First-principles data

With a learned potential, on a structure that the potential relaxed and DFT didn't, we obtain for orthorhombic Zr₂TiTaP₂ in Immm a volume after relaxation with a machine-learning interatomic potential instead of DFT of 16.56 Å3/atom, a MLIP formation energy (MLIP-relaxed structure, no DFT relaxation) of -1.152 eV per atom and a ΔE_MLIP vs. competing phases (MLIP-relaxed, not DFT-relaxed) of 45 meV per atom.
With DFT (r2SCAN), we obtain for 1T-hafnium ditelluride a crystal density of 7.38 g/cm³, a formation energy ΔEcp relative to the most competing phases of -144 meV per atom, an E_coh per atom of 4.63 eV per atom and a density of states at the Fermi level of 0.08 per eV per atom.
With DFT (PBEsol), we obtain for rhombohedral KMg₂Zn₂P₃ in R3̄m a net spin moment of 0.0 μB/atom.
With r2SCAN+D4, we obtain for NbO2Cl2 in P-1 a formation enthalpy of -2.0 eV per atom.